crystal  symmetry  system  theory  remark  result
rutile SnO2  P42/mnm  Mg on Sn's site, net spin 3 μB at charge +1 and 2 μB at charge 0  HSE06  the same atoms are lower as another defect; the spin is unsure; the carrier moves to other atoms on the way, and a lower barrier may exist; from an extrapolated curve; such barriers missed their lab check, and real ones can be far lower  E_b (Marcus), electron capture, q = +1 0.53 eV
argutite (germanium oxide)  -  Hg substitutional on Ge (Hg_Ge), net spin 0 μB at charge +2 and 1 μB at charge +1  HSE06  such barriers missed their lab check, and real ones can be far lower  E_b (Marcus), electron capture, q = +2 2.48 eV; height of the crossing point above the initial-state minimum in the configuration coordinate diagram, hole capture at q = +1 0.19 eV; nonradiative hole capture barrier in the Marcus approximation, charge state +1 before capture 0.19 eV
rutile (titanium(IV) oxide)  -  O monovacancy (V_O), net spin 0 μB at charge +2 and 1 μB at charge +1  HISS  depends on the cell's size; the host also self-traps holes; from an extrapolated curve; such barriers missed their lab check, and real ones can be far lower  nonradiative hole capture barrier in the Marcus approximation, charge state +1 before capture 1.12 eV
AlN (aluminium nitride)  -  Sr substitutional on Al (Sr_Al), net spin 2 μB at charge +1 and 1 μB at charge 0  HSE06  the carrier changes its orbital on the way; such barriers missed their lab check, and real ones can be far lower  nonradiative hole capture barrier in the Marcus approximation, charge state 0 before capture 0.00 eV
3C-carborundum  -  C self-interstitial (Cᵢ), net spin 0 μB at charge +2 and 1 μB at charge +1  HSE06  such barriers missed their lab check, and real ones can be far lower  E_b (Marcus), electron capture, q = +2 0.16 eV; height of the crossing point above the initial-state minimum in the configuration coordinate diagram, hole capture at q = +1 0.14 eV; nonradiative hole capture barrier in the Marcus approximation, charge state +1 before capture 0.11 eV
HfZrO4  Pc  Al on Zr's site next to interstitial H, net spin 1 μB at charge +1 and 0 μB at charge 0  HSE06  the same atoms are lower as another defect; from an extrapolated curve; such barriers missed their lab check, and real ones can be far lower  E_b (Marcus), electron capture, q = +1 2.00 eV
low quartz (silicon(IV) oxide)  -  Ag substitutional on Si (Ag_Si), net spin 2 μB at charge +1 and 1 μB at charge 0  r²SCAN  the same atoms are lower as another defect; one charge would lose its carrier to a band; from an extrapolated curve; such barriers missed their lab check, and real ones can be far lower  nonradiative hole capture barrier in the Marcus approximation, charge state 0 before capture 0.15 eV
ZnO (zinc monoxide)  -  Ga–vacancy defect pair (Ga_Zn–V_O), net spin 1 μB at charge +2 and 0 μB at charge +1  r²SCAN  one charge is never the lowest (negative U); the pair isn't bound at some charges; one charge would lose its carrier to a band; from an extrapolated curve; such barriers missed their lab check, and real ones can be far lower  E_b (Marcus), electron capture, q = +2 0.04 eV; nonradiative hole capture barrier in the Marcus approximation, charge state +1 before capture 0.25 eV
Si (elemental silicon)  -  B–Se defect pair (B_Si–Se_Si), net spin 0 μB at charge +1 and 1 μB at charge 0  DD-r2SCAN  such barriers missed their lab check, and real ones can be far lower  E_b (Marcus), electron capture, q = +1 0.85 eV
β-gallia  No. 12  Ca–vacancy defect pair (Ca_Ga–V_Ga), on the Ga site with 4 O neighbours at a mean 1.84 Å and the Ga site with 6 O neighbours at a mean 2.00 Å, net spin 2 μB at charge 0 and 1 μB at charge -1  HISS  the same atoms are lower as another defect; the host also self-traps holes; such barriers missed their lab check, and real ones can be far lower  nonradiative hole capture barrier in the Marcus approximation, charge state -1 before capture 0.16 eV
ZrSiO₄ (zirconium(IV) silicate)  No. 141  Si monovacancy (V_Si), net spin 0 μB at charge -2 and 1 μB at charge -3, in a metastable form at charge -2  HSE06  one charge is never the lowest (negative U); a lower electronic state was found; the carrier changes its orbital on the way; one vibration describes it poorly; such barriers missed their lab check, and real ones can be far lower  E_b (Marcus), electron capture, q = -2 0.05 eV; height of the crossing point above the initial-state minimum in the configuration coordinate diagram, hole capture at q = -3 0.03 eV; nonradiative hole capture barrier in the Marcus approximation, charge state -3 before capture 0.13 eV
2H-WS2  P63/mmc  interstitial H, net spin 1 μB at charge 0 and 0 μB at charge -1  r²SCAN  such barriers missed their lab check, and real ones can be far lower  E_b (Marcus), electron capture, q = 0 0.03 eV; nonradiative hole capture barrier in the Marcus approximation, charge state -1 before capture 1.67 eV
cubic yttrium(III) oxide  No. 206  Sb substitutional on Y (Sb_Y), on the Y site with 6 O neighbours at a mean 2.28 Å, net spin 0 μB at charge +2 and 1 μB at charge +1  HSE06  one charge is never the lowest (negative U); such barriers missed their lab check, and real ones can be far lower  E_b (Marcus), electron capture, q = +2 0.05 eV
wurtzite GaN  P63mc  Ge on Ga's site next to Li on Ga's site, net spin 2 μB at charge +1 and 1 μB at charge 0  HISS  such barriers missed their lab check, and real ones can be far lower  E_b (Marcus), electron capture, q = +1 1.89 eV; height of the crossing point above the initial-state minimum in the configuration coordinate diagram, hole capture at q = 0 0.01 eV; nonradiative hole capture barrier in the Marcus approximation, charge state 0 before capture 0.01 eV
monoclinic hafnium dioxide  No. 14  hafnium–oxygen divacancy (V_Hf–V_O), on the O site with 3 Hf neighbours at a mean 2.08 Å, net spin 0 μB at charge 0 and 1 μB at charge -1, in a metastable form at charge 0  HISS  a lower electronic state was found; one charge is never the lowest (negative U); the carrier changes its orbital on the way; one vibration describes it poorly; such barriers missed their lab check, and real ones can be far lower  E_b (Marcus), electron capture, q = 0 0.00 eV
c-indium sesquioxide  -  F–vacancy defect pair (F_O–V_In), on the In site with 6 O neighbours at a mean 2.19 Å, net spin 1 μB at charge +1 and 0 μB at charge 0  HSE06  one charge is never the lowest (negative U); a lower electronic state was found; the host also self-traps holes; such barriers missed their lab check, and real ones can be far lower  nonradiative hole capture barrier in the Marcus approximation, charge state 0 before capture 0.03 eV
monoclinic ZrO2  P21/c  Ni on Zr's site, net spin 1 μB at charge +1 and 2 μB at charge 0  r²SCAN  the same atoms are lower as another defect; the spin is unsure; a lower electronic state was found; such barriers missed their lab check, and real ones can be far lower  E_b (Marcus), electron capture, q = +1 2.00 eV
β-trisilicon tetranitride  -  O–O defect pair (Oᵢ–Oᵢ), net spin 0 μB at charge -2 and 1 μB at charge -3, in a metastable form at charge -2  HISS  a lower electronic state was found; one charge is never the lowest (negative U); the pair isn't bound at some charges; from an extrapolated curve; such barriers missed their lab check, and real ones can be far lower  E_b (Marcus), electron capture, q = -2 0.08 eV
GaAs (gallium monoarsenide)  -  N–vacancy defect pair (N_As–V_As), net spin 0 μB at charge +3 and 1 μB at charge +2  HSE06  one charge is never the lowest (negative U); other motions may carry the capture; such barriers missed their lab check, and real ones can be far lower  E_b (Marcus), electron capture, q = +3 0.28 eV
2H-MoS2  P63/mmc  Re on Mo's site, net spin 0 μB at charge +1 and 1 μB at charge 0  HSE06  the carrier changes its orbital on the way; such barriers missed their lab check, and real ones can be far lower  E_b (Marcus), electron capture, q = +1 0.03 eV; height of the crossing point above the initial-state minimum in the configuration coordinate diagram, hole capture at q = 0 0.43 eV; nonradiative hole capture barrier in the Marcus approximation, charge state 0 before capture 0.71 eV
zinc-blende ZnS  F-43m  N on S's site, net spin 1 μB at charge +2 and 0 μB at charge +1  HISS  it has rearranged away from the named sites; the carrier changes its orbital on the way; such barriers missed their lab check, and real ones can be far lower  E_b (Marcus), electron capture, q = +2 1.59 eV; height of the crossing point above the initial-state minimum in the configuration coordinate diagram, hole capture at q = +1 0.13 eV; nonradiative hole capture barrier in the Marcus approximation, charge state +1 before capture 0.08 eV
GaP (gallium monophosphide)  -  P monovacancy (V_P), net spin 0 μB at charge +3 and 1 μB at charge +2  r²SCAN  one charge is never the lowest (negative U); other motions may carry the capture; one charge would lose its carrier to a band; such barriers missed their lab check, and real ones can be far lower  E_b (Marcus), electron capture, q = +3 1.57 eV
rhombohedral lanthanum aluminum oxide  -  La monovacancy (V_La), net spin 1 μB at charge -2 and 0 μB at charge -3  HISS  from an extrapolated curve; such barriers missed their lab check, and real ones can be far lower  E_b (Marcus), electron capture, q = -2 2.02 eV; height of the crossing point above the initial-state minimum in the configuration coordinate diagram, hole capture at q = -3 0.00 eV; nonradiative hole capture barrier in the Marcus approximation, charge state -3 before capture 0.01 eV
antiferrodistortive strontium titanium oxide  -  Ti monovacancy (V_Ti), net spin 1 μB at charge -3 and 0 μB at charge -4  HISS  one charge is never the lowest (negative U); depends on the cell's size; may include a distortion of the host itself; from an extrapolated curve; such barriers missed their lab check, and real ones can be far lower  E_b (Marcus), electron capture, q = -3 0.22 eV; height of the crossing point above the initial-state minimum in the configuration coordinate diagram, hole capture at q = -4 0.08 eV; nonradiative hole capture barrier in the Marcus approximation, charge state -4 before capture 0.08 eV
diamond-cubic Ge  Fd-3m  C on Ge's site next to C on Ge's site, net spin 0 μB at charge -2 and 1 μB at charge -3, in a metastable form at charge -2  DD-r2SCAN  a lower electronic state was found; the pair isn't bound at some charges; other motions may carry the capture; such barriers missed their lab check, and real ones can be far lower  nonradiative hole capture barrier in the Marcus approximation, charge state -3 before capture 0.41 eV
InP (indium monophosphide)  -  antisite In on the P sublattice (In_P), net spin 2 μB at charge +2 and 3 μB at charge +1  HISS  the spin is unsure; such barriers missed their lab check, and real ones can be far lower  E_b (Marcus), electron capture, q = +2 0.52 eV; height of the crossing point above the initial-state minimum in the configuration coordinate diagram, hole capture at q = +1 0.00 eV; nonradiative hole capture barrier in the Marcus approximation, charge state +1 before capture 0.01 eV
2H-tungsten(IV) selenide  No. 194  Ti substitutional on W (Ti_W), net spin 0 μB at charge 0 and 1 μB at charge -1  HISS  the spin is unsure; the carrier changes its orbital on the way; such barriers missed their lab check, and real ones can be far lower  nonradiative hole capture barrier in the Marcus approximation, charge state -1 before capture 0.08 eV
cubic diamond (carbon)  -  substitutional W (W_C), net spin 1 μB at charge +1 and 2 μB at charge 0  r²SCAN  such barriers missed their lab check, and real ones can be far lower  nonradiative hole capture barrier in the Marcus approximation, charge state 0 before capture 1.54 eV
hexagonal lanthanum(III) oxide  -  N substitutional on O (N_O), net spin 0 μB at charge +7 and 1 μB at charge +6, in a metastable form at charge +6  DD-r2SCAN  it has rearranged away from the named sites; one charge is never the lowest (negative U); an unsure charge correction; such barriers missed their lab check, and real ones can be far lower  E_b (Marcus), electron capture, q = +7 0.11 eV
h-boron nitride  -  N monovacancy (V_N), net spin 0 μB at charge +1 and 1 μB at charge 0  HSE06  other motions may carry the capture; such barriers missed their lab check, and real ones can be far lower  E_b (Marcus), electron capture, q = +1 0.74 eV
ZnTe  F-43m  Ni on Zn's site, net spin 2 μB at charge 0 and 1 μB at charge -1  DD-r2SCAN  such barriers missed their lab check, and real ones can be far lower  E_b (Marcus), electron capture, q = 0 1.72 eV; nonradiative hole capture barrier in the Marcus approximation, charge state -1 before capture 1.80 eV
cubic BAs  F-43m  Cr on B's site, net spin 2 μB at charge +1 and 3 μB at charge 0  HSE06  may be a broken-symmetry spin state; such barriers missed their lab check, and real ones can be far lower  E_b (Marcus), electron capture, q = +1 2.25 eV; nonradiative hole capture barrier in the Marcus approximation, charge state 0 before capture 0.01 eV